Simulation summary

compound; space group; method; net magnetization [Bohr magnetons per atom]
MoCoPd3P5; Pmn21, orthorhombic; r²SCAN+rVV10; 0.00